When the (100) surface of tetragonal Ga5 Mo1 Sc2 (No. 107) (thickness t = 6.1 Å) is calculated with HSE06 (remark: doubtful: it includes the strain energy of another functional's geometry), the E_surf is 1.36 J m-2.
We ran optB88-vdW on V_Ca⁰ in tetragonal Ba1 Bi1 Ca1 Cu1 O5 (No. 99) (simulation box of 36 atoms) (remark: doubtful) and found that its net μ_spin per cell is 0.002 μ_B and its max. atomic spin moment ms is 0.000 μ_B.
When a neutral Ga-on-In antisite (site 4 of 4) in In4GaBAs6 (P1) (36-atom cell, from the pure elements) is calculated with PET-OMAD-S (machine-learned potential), the E_form is -0.35 eV.
We ran HSE06 on Cd_Ga (site 2 of 3) in tetragonal Ca2 Ga4 Ir3 Zn1 (No. 115) (site fraction 1/16) and found that its substitutional energy is 1.45 eV.
We ran r2SCAN on Sb_Te (site 5 of 5) in trigonal Hf3 S1 Te5 (No. 156) (site fraction 1/20) and found that its density of states within about 0.4 eV of the Fermi energy is 0.204 states/eV per atom.
We ran SevenNet-l3i5+D3(BJ) (machine-learned potential) on rhombohedral scandium(III) telluride (Sc2Te3) (No. 167) and found that its formation energy is -1.23 eV per atom.
We ran rVV10 on a neutral Cl vacancy in Al2Te2ClBr (Cm) (36-atom cell) and found that its net μ_spin per cell is 1 μ_B and its max. atomic spin moment ms is 0.314 μ_B.
In the lab, Ag (Fm-3m) shows a mean surface energy of 1.14 J/m². When the (10-11) surface of hcp Ag (P63/mmc) (6.6 Å film) is calculated with HSE06 (remark: doubtful: it includes the strain energy of another functional's geometry), the E_surf is 0.82 J m-2.
When ZrPt7Ge2 (I4/mmm) is calculated with PBEsol, the formation energy is -0.69 eV per atom.
When hexagonal Cr6 P4 U1 (No. 187) is calculated with HSEsol, the density of states within about 0.4 eV of the Fermi energy is 0.718 states/eV per atom.
When a neutral Se vacancy (site 4 of 4) in TaPt3S4Se4 (P3m1) (36-atom cell) is calculated with HSE06+D3(BJ), the density of states within about 0.4 eV of the Fermi energy is 0.258 states/eV per atom.
We ran rVV10 on a sheet of ScHf3Te8 (C2/m) (2 layers) and found that its mean nearest-neighbour (NN) spacing is 2.916 Å, its distance between the outermost atomic planes is 10.58 Å and its mean spacing of neighbouring layers is 6.989 Å.
When In_Sr⁰ in orthorhombic Cu1 In1 S3 Sr1 (No. 63) (simulation box of 36 atoms) is calculated with PBEsol, the avg. 1NN radial relaxation around the defect (+ outward, − inward) is 0.004 Å and the maximum host-atom displacement Δr_max is 0.163 Å.
We ran PBEsol+DMFT on monoclinic O6 Ta2 V1 (No. 8) and found that its highest long-lived on-site d-electron moment in the paramagnetic (PM) phase is 2.874 μ_B and its instantaneous d-shell moment (maximum over sites) is 2.983 μ_B.
When the (100) surface of tetragonal Au1 Nb2 (No. 129) (thickness t = 6.7 Å) is calculated with PBEsol, the E_surf is 2.43 J m-2.
When the (010) surface of HPbOI (Pnma) (10.4 Å film) is calculated with HSE06, the theoretical band gap Eg is 3.68 eV.
When the (100) surface of Sn5SSe4 (C2/m) (6.0 Å film) is calculated with MS-PBEl, the CBM depth below vacuum is 4.06 eV.
When Si_Ge⁰ in monoclinic Ge1 In2 O7 Si1 (No. 8) (relative to the pure elements, supercell of 44 atoms) is calculated with optB88-vdW (remark: doubtful: it includes the strain energy of another functional's geometry), the E_form is -3.86 eV.
We ran PBEsol on the (001) surface of tetragonal Cu2 Li2 S4 Ti1 (No. 121) (thickness t = 22.5 Å) and found that its ionization energy is 3.81 eV.
We ran HSE06 on O_N (next to 2 In and 4 Sc) in orthorhombic In3 N6 Sc2 Y1 (No. 47) (site fraction 1/12) (remark: doubtful: it includes the strain energy of another functional's geometry) and found that its substitutional energy is -2.29 eV.
We ran HSE06 on Hf substituting for Y in YCuO3 (Pnma) (1 in 8) (remark: doubtful: it includes the strain energy of another functional's geometry) and found that its substitutional energy is -1.04 eV.
We ran PBEsol on hexagonal C2 Hf4 Sb1 Te1 (No. 187) and found that its density of states within about 0.4 eV of the Fermi energy is 0.330 states/eV per atom.
When arsenopyrite-type FeAsTe is calculated with r2SCAN, the theoretical smallest direct gap is 0.909 eV.
We ran DD-r2SCANH on cubic Al1 Ir1 Li1 Ta1 (No. 216) and found that its theoretical largest spacing between adjacent energy levels near the Fermi level is 0.916 eV and its theoretical energy of the lowest unoccupied state relative to the highest occupied state is 0.916 eV.